Relaxed structures from a DFT study of Zn on Al's site next to a vacancy of Al in AlN (P63mc)

They can include metastable forms, forms that only their symmetry keeps from distorting, and reference structures, such as a clean host or a free molecule. Many lattices were held, and may come from another functional. Learned potentials proposed many of the starting structures, and made any amorphous part.

A supercell with the defect (78 Al, 80 N and 1 Zn atoms, net moment 2 μB), relaxed in HSE06:
159
Lattice="-12.4285 0 0 6.2142 -5.3817 9.9579 -1.5536 13.4542 0" pbc="T T T"
Al -12.485 1.826 0.034
Al -9.262 1.82 0.032
Al -6.207 1.799 0.005
Al -10.874 4.483 0.002
Al -7.757 4.492 0.003
Al -12.428 7.162 0.003
Al -9.313 7.163 0.005
Al -6.213 7.179 0.002
Al -3.112 7.167 0.001
Al -10.871 9.789 0.034
Al -1.544 9.802 0.029
Al -7.769 9.866 0.001
Al -4.661 9.866 0.002
Al -9.26 12.591 0.036
Al -6.216 12.556 0.005
Al -3.158 12.589 0.033
N -4.646 -0.9 1.9
N -1.576 -0.895 1.909
N -7.658 -0.829 1.872
N -9.31 1.805 1.91
N -6.204 1.81 1.901
N -3.107 1.792 1.897
N -0.018 1.818 1.91
N -10.875 4.482 1.901
N -7.762 4.485 1.903
N -4.657 4.488 1.897
N -1.561 4.484 1.893
N -9.307 7.153 1.903
N -6.212 7.175 1.904
N -3.11 7.172 1.9
N -0.012 7.155 1.9
N -10.877 9.732 1.871
N -7.767 9.865 1.901
N -4.66 9.865 1.903
N -1.556 9.851 1.908
N -10.967 -0.841 2.077
Al -7.751 0.898 2.504
Al -4.662 0.895 2.487
Al -1.558 0.899 2.504
Al -10.881 0.958 2.504
Al -9.317 3.599 2.494
Al -6.207 3.591 2.485
Al -3.108 3.585 2.483
Al -0.008 3.607 2.494
Al -10.874 6.28 2.485
Al -7.761 6.275 2.492
Al -4.661 6.278 2.486
Al -1.558 6.272 2.486
Al -9.323 8.957 2.488
Al -6.218 8.971 2.488
Al -3.112 8.961 2.491
Al 0.008 8.953 2.502
Zn -10.846 11.641 2.479
Al -1.604 11.636 2.503
Al -7.764 11.668 2.492
Al -4.671 11.657 2.497
N -6.212 -1.791 4.394
N -3.108 -1.792 4.393
N -0.011 -1.797 4.401
N -7.765 0.903 4.402
N -4.66 0.895 4.389
N -1.554 0.898 4.397
N 1.55 0.911 4.402
N -9.323 3.589 4.391
N -6.212 3.586 4.384
N -3.104 3.584 4.383
N -0.001 3.593 4.392
N -7.764 6.277 4.397
N -4.66 6.278 4.391
N -1.553 6.275 4.385
N 1.552 6.276 4.386
N -9.322 8.967 4.39
N -6.215 8.97 4.395
N -3.105 8.971 4.385
N -0.003 8.963 4.399
N -9.327 -1.792 4.523
Al -7.773 -0.898 4.987
Al -4.664 -0.898 4.981
Al -1.558 -0.895 4.987
Al 1.554 -0.896 4.986
Al -9.317 1.793 4.985
Al -6.212 1.791 4.978
Al -3.11 1.792 4.978
Al -0.004 1.8 4.987
Al -7.766 4.476 4.967
Al -4.658 4.476 4.963
Al -1.556 4.484 4.977
Al 1.553 4.486 4.979
Al -9.327 7.178 4.966
Al -6.212 7.176 4.967
Al -3.1 7.178 4.964
Al 0 7.173 4.976
Al -7.778 9.872 4.967
Al -4.656 9.87 4.968
Al -1.549 9.863 4.983
Al 1.551 9.87 4.986
N -6.221 -3.588 6.868
N -3.101 -3.587 6.864
N 0.002 -3.587 6.882
N 3.106 -3.603 6.897
N -7.758 -0.891 6.896
N -4.658 -0.901 6.884
N -1.556 -0.897 6.884
N 1.538 -0.887 6.895
N -6.21 1.791 6.878
N -3.107 1.788 6.876
N -0.003 1.8 6.884
N 3.107 1.794 6.885
N -7.765 4.475 6.862
N -4.659 4.473 6.856
N -1.555 4.483 6.874
N 1.556 4.485 6.881
N -9.324 7.176 6.865
N -6.21 7.173 6.894
N -3.099 7.181 6.857
N 0.001 7.172 6.875
Al 3.104 -1.792 7.442
Al -7.771 6.273 7.41
Al -4.648 6.271 7.41
Al -6.214 8.976 7.412
Al -6.215 -1.793 7.466
Al -3.105 -1.795 7.467
Al -0.002 -1.792 7.472
Al -7.766 0.898 7.468
Al -4.659 0.894 7.469
Al -1.553 0.898 7.469
Al 1.55 0.9 7.472
Al -6.211 3.583 7.456
Al -3.105 3.582 7.46
Al -0.001 3.592 7.471
Al 3.108 3.587 7.465
Al -1.551 6.277 7.458
Al 1.553 6.28 7.462
Al -3.104 8.971 7.457
Al -0.001 8.965 7.469
Al 3.105 8.968 7.463
N -4.661 -4.234 9.296
N -4.427 6.141 9.283
N 4.449 6.155 9.293
N -1.547 -4.476 9.355
N 1.55 -4.489 9.371
N 4.656 -4.482 9.372
N -6.219 -1.783 9.369
N -3.099 -1.784 9.369
N 0 -1.793 9.372
N 3.103 -1.792 9.359
N -4.657 0.894 9.371
N -1.547 0.896 9.368
N 1.551 0.9 9.373
N 4.657 0.901 9.369
N -6.218 3.574 9.353
N -3.091 3.567 9.353
N 0.003 3.59 9.371
N 3.102 3.58 9.368
N -1.536 6.272 9.351
N 1.547 6.278 9.364
Al 4.649 -0.89 9.95
Al 3.094 -3.579 9.953
Al 1.554 -0.896 9.951

A supercell with the defect (78 Al, 80 N and 1 Zn atoms), relaxed in HSE06:
159
Lattice="-12.4285 0 0 6.2142 -5.3817 9.9579 -1.5536 13.4542 0" pbc="T T T"
Al -12.484 1.825 0.032
Al -9.262 1.818 0.031
Al -6.206 1.799 0.005
Al -10.874 4.483 0.002
Al -7.758 4.492 0.003
Al -12.428 7.163 0.004
Al -9.314 7.164 0.005
Al -6.213 7.179 0.002
Al -3.112 7.168 0.001
Al -10.872 9.791 0.034
Al -1.543 9.804 0.03
Al -7.769 9.866 0.001
Al -4.661 9.867 0.002
Al -9.259 12.592 0.036
Al -6.216 12.556 0.005
Al -3.157 12.59 0.033
N -4.645 -0.9 1.9
N -1.575 -0.895 1.909
N -7.658 -0.829 1.873
N -9.311 1.803 1.909
N -6.204 1.81 1.901
N -3.106 1.792 1.897
N -0.016 1.815 1.909
N -10.874 4.482 1.901
N -7.762 4.484 1.902
N -4.657 4.488 1.897
N -1.561 4.483 1.893
N -9.307 7.153 1.903
N -6.212 7.175 1.904
N -3.11 7.172 1.9
N -0.011 7.154 1.9
N -10.877 9.732 1.871
N -7.767 9.865 1.901
N -4.66 9.864 1.903
N -1.556 9.851 1.909
N -10.967 -0.847 2.091
Al -7.751 0.897 2.504
Al -4.662 0.895 2.486
Al -1.557 0.898 2.504
Al -10.88 0.955 2.507
Al -9.317 3.597 2.494
Al -6.207 3.591 2.485
Al -3.108 3.585 2.483
Al -0.007 3.606 2.494
Al -10.874 6.279 2.485
Al -7.761 6.274 2.491
Al -4.66 6.278 2.485
Al -1.558 6.272 2.486
Al -9.324 8.957 2.488
Al -6.218 8.971 2.487
Al -3.112 8.961 2.49
Al 0.008 8.953 2.502
Zn -10.846 11.64 2.482
Al -1.605 11.634 2.509
Al -7.764 11.668 2.492
Al -4.671 11.657 2.497
N -6.212 -1.79 4.394
N -3.108 -1.791 4.393
N -0.013 -1.798 4.405
N -7.765 0.903 4.402
N -4.659 0.896 4.389
N -1.553 0.898 4.398
N 1.55 0.911 4.405
N -9.323 3.588 4.39
N -6.212 3.586 4.383
N -3.104 3.584 4.383
N -0.001 3.592 4.392
N -7.764 6.277 4.396
N -4.66 6.278 4.39
N -1.553 6.274 4.385
N 1.553 6.276 4.386
N -9.322 8.966 4.389
N -6.214 8.97 4.394
N -3.105 8.97 4.385
N -0.003 8.963 4.4
N -9.326 -1.793 4.527
Al -7.773 -0.898 4.988
Al -4.664 -0.897 4.981
Al -1.558 -0.895 4.989
Al 1.554 -0.897 4.987
Al -9.317 1.793 4.986
Al -6.212 1.791 4.978
Al -3.11 1.792 4.978
Al -0.004 1.8 4.988
Al -7.766 4.476 4.966
Al -4.658 4.476 4.962
Al -1.555 4.484 4.976
Al 1.554 4.485 4.979
Al -9.327 7.178 4.965
Al -6.212 7.176 4.964
Al -3.1 7.177 4.963
Al 0 7.172 4.976
Al -7.779 9.873 4.965
Al -4.655 9.87 4.966
Al -1.549 9.862 4.985
Al 1.552 9.869 4.987
N -6.222 -3.587 6.865
N -3.099 -3.586 6.861
N 0.002 -3.588 6.883
N 3.106 -3.603 6.898
N -7.757 -0.89 6.897
N -4.658 -0.9 6.883
N -1.556 -0.896 6.885
N 1.538 -0.887 6.896
N -6.21 1.792 6.878
N -3.107 1.789 6.876
N -0.003 1.8 6.885
N 3.107 1.795 6.886
N -7.765 4.476 6.862
N -4.66 4.475 6.856
N -1.554 4.483 6.873
N 1.556 4.485 6.881
N -9.323 7.176 6.864
N -6.21 7.174 6.89
N -3.099 7.181 6.856
N 0.001 7.171 6.875
Al 3.104 -1.792 7.442
Al -7.77 6.274 7.408
Al -4.649 6.273 7.409
Al -6.214 8.977 7.405
Al -6.215 -1.793 7.465
Al -3.105 -1.795 7.466
Al -0.001 -1.792 7.472
Al -7.765 0.899 7.469
Al -4.659 0.895 7.469
Al -1.553 0.898 7.469
Al 1.55 0.9 7.472
Al -6.211 3.584 7.456
Al -3.105 3.583 7.46
Al -0.001 3.592 7.471
Al 3.109 3.587 7.466
Al -1.551 6.277 7.458
Al 1.554 6.28 7.462
Al -3.104 8.971 7.457
Al 0 8.964 7.469
Al 3.106 8.968 7.463
N -4.66 -4.234 9.287
N -4.43 6.145 9.283
N 4.453 6.159 9.293
N -1.547 -4.475 9.354
N 1.551 -4.488 9.372
N 4.656 -4.482 9.371
N -6.218 -1.784 9.369
N -3.099 -1.785 9.369
N 0 -1.793 9.372
N 3.104 -1.792 9.359
N -4.658 0.894 9.37
N -1.547 0.896 9.369
N 1.551 0.9 9.373
N 4.658 0.901 9.37
N -6.217 3.575 9.353
N -3.092 3.569 9.353
N 0.003 3.59 9.371
N 3.104 3.582 9.369
N -1.536 6.273 9.351
N 1.548 6.279 9.364
Al 4.649 -0.891 9.95
Al 3.095 -3.579 9.953
Al 1.554 -0.896 9.951
